Simulation summary

## TaN in P-6m2, point defect Rh(N), rich limits set by the pure elements or spontaneous vacancies, ignoring other compounds
RPBE on r2SCAN geometries results
remark: not checked against measurements
heat of solution of bulk rhodium at the Ta-rich limit: 6.66 eV
heat of solution of bulk rhodium at the N-rich limit: 8.55 eV

## Ta5N6 in P63/mcm, interstitial Ni
r2SCAN meta-GGA results
remark: not checked against measurements; the ideal crystal is unstable in this method
heat of solution of Ni from bulk nickel: 2.58 eV

## MoC in P-6m2, point defect Ge(i)
optB86b-vdW on r2SCAN geometries results
remark: not checked against measurements; it pushes an atom of C off its site
heat of solution of Ge from bulk germanium: 6.96 eV

## Pd2Si in P-62m, point defect Sc(Pd), the lowest of the inequivalent sites, rich limits set by the pure elements or spontaneous vacancies, ignoring other compounds
PBEsol on r2SCAN geometries results
remark: not checked against measurements
heat of solution of bulk scandium at the Pd-rich limit: -0.77 eV
heat of solution of bulk scandium at the Si-rich limit: -1.91 eV

## AuAl2 in Fm-3m, point defect Bi(Au), rich limits set by the pure elements or spontaneous vacancies, ignoring other compounds
PBEsol on r2SCAN geometries results
remark: not checked against measurements
heat of solution of bulk bismuth at the Au-rich limit: 2.75 eV
heat of solution of bulk bismuth at the Al-rich limit: 1.39 eV

## Ta interstitial in a-In2O3, charge +5, Fermi level at mid-gap, mean over cells' lowest sites
DD-PBE0 on r2SCAN geometries results
remark: not checked against measurements; a learned potential made the glass
insertion energy relative to an isolated Ta atom: -18.33 eV

## Nb2N in P-31m, point defect Cr(Nb), rich limits set by the pure elements or spontaneous vacancies, ignoring other compounds
optB86b-vdW on r2SCAN geometries results
remark: not checked against measurements
heat of solution of bulk chromium at the Nb-rich limit: 1.51 eV
heat of solution of bulk chromium at the N-rich limit: -0.07 eV

## NbN in P-6m2, point defect Hf(Nb), rich limits set by the pure elements or spontaneous vacancies, ignoring other compounds
PBEsol on r2SCAN geometries results
remark: not checked against measurements
heat of solution of bulk hafnium at the Nb-rich limit: -0.37 eV
heat of solution of bulk hafnium at the N-rich limit: -3.03 eV

## Pt interstitial in a-Ni50Ta50, relaxed from the largest voids, mean over sites
PBEsol on r2SCAN geometries results
remark: not checked against measurements; a learned potential made the glass
heat of solution relative to bulk Pt: -0.54 eV
E_sol at the saddle point of the easiest hop, referenced to bulk Pt: 1.22 eV

## La interstitial in a-CaMgSi2O6, charge +2, Fermi level at mid-gap, mean over cells' lowest sites
DD-PBE0 on r2SCAN geometries results
remark: not checked against measurements; a learned potential made the glass; charge or spin leaves the guest in some cells; an electronic state is unsure
insertion energy relative to an isolated La atom: -7.37 eV

## Ti2AlN in P63/mmc, Li on Al's site
RPBE on r2SCAN geometries results
remark: not checked against measurements
defect formation energy of dissolved Li, chemical potentials fixed by bulk Li and bulk Al: 1.45 eV

## Mo3Si in Pm-3n, point defect Ag(Si)
RPBE on r2SCAN geometries results
remark: not checked against measurements
defect formation energy of dissolved Ag, chemical potentials fixed by bulk Ag and bulk Si: 2.69 eV

## single Y interstitial in a-C:H with 36% H content, charge +2, Fermi level at mid-gap, mean over cells' lowest sites
r2SCAN+rVV10 on r2SCAN geometries results
remark: not checked against measurements; the glass is a bond-switching model; charge or spin leaves the guest in some cells; the glass settled further in some cells
heat of solution relative to bulk Y: 1.45 eV
insertion energy relative to an isolated Y atom: -2.88 eV

## Co interstitial in a-Si4O5N2, charge -1, Fermi level at mid-gap, mean over cells' lowest sites
r2SCAN+rVV10 on r2SCAN geometries results
remark: not checked against measurements; a learned potential made the glass
heat of solution relative to bulk Co: 2.74 eV
insertion energy relative to an isolated Co atom: -2.15 eV

## MgSiO3 in the amorphous state, one Ar atom, at one cell's lowest site, centred 2.56 Å from the nearest atom of the undisturbed glass, closest contact Ar to Mg 2.56 Å
PBE0-D3(BJ) on r2SCAN+rVV10 geometries results
remark: not checked against measurements; a learned potential made the glass; bonds of the glass change
incorporation energy E_inc (free-gas reference, negative means bound): 0.31 eV

## WC in P-6m2, one Br atom captured by the C monovacancy, Br next to 6 W and 8 C, including the vacancy's formation, Br taken from HBr with release of H2, removed C referred to the pure element
r2SCAN meta-GGA results
remark: not checked against measurements
solution energy without ZPE correction: 6.37 eV
E_sol (with ZPE): 6.40 eV

## TiC in Fm-3m, point defect Ir(C)
r2SCAN meta-GGA results
remark: not checked against measurements
solution energy of Ir relative to bulk Ir and diamond: 5.84 eV

## Al in Fm-3m, point defect Rh(Al)
RPBE on r2SCAN geometries results
remark: not checked against measurements
heat of solution of Rh from bulk rhodium: -2.00 eV

## Co interstitial in a-MgAl2O4, charge +1, Fermi level at mid-gap, mean over cells' lowest sites
r2SCAN meta-GGA results
remark: not checked against measurements; a learned potential made the glass
heat of solution relative to bulk Co: 1.76 eV
insertion energy relative to an isolated Co atom: -2.86 eV

## TiSi in Pnma, point defect Sn(Si)
RPBE on r2SCAN geometries results
remark: not checked against measurements
defect formation energy of dissolved Sn, chemical potentials fixed by bulk Sn and bulk Si: 1.95 eV

## MoP in P-6m2, point defect Sc(Mo), rich limits set by the pure elements or spontaneous vacancies, ignoring other compounds
RPBE on r2SCAN geometries results
remark: not checked against measurements
heat of solution of bulk scandium at the Mo-rich limit: -0.52 eV
heat of solution of bulk scandium at the P-rich limit: -1.77 eV

## IrSi in Pnma, point defect Sb(Si)
PBEsol on r2SCAN geometries results
remark: not checked against measurements
defect formation energy of dissolved Sb, chemical potentials fixed by bulk Sb and bulk Si: 1.53 eV

## GeS2 in the amorphous state, one N2 molecule, at one cell's lowest site, centred 3.79 Å from the nearest atom of the undisturbed glass, closest contact N to S 3.41 Å
rev-vdW-DF2 on r2SCAN+rVV10 geometries results
remark: not checked against measurements; a learned potential made the glass
incorporation energy E_inc (free-gas reference, negative means bound): -0.27 eV

## V2AlC in P63/mmc, one N atom captured by the C monovacancy, N next to 6 V, including the vacancy's formation, N taken from NH3 with release of H2, removed C referred to the pure element
r2SCAN meta-GGA results
remark: not checked against measurements
solution energy without ZPE correction: -0.23 eV
E_sol (with ZPE): -0.64 eV